Simulation summary

With r2SCAN+D4, we obtain for a sheet of Sb₂SeTe₂ (#166) (1-layer) (remark: doubtful) an electron affinity of 4.0 eV.

Calculations on the Sr₃CrN₃ (0001) surface (#176) (5.3-Å-thick slab) with DFT-PBE (remark: doubtful) yield a surface energy γ of 0.6 J/m².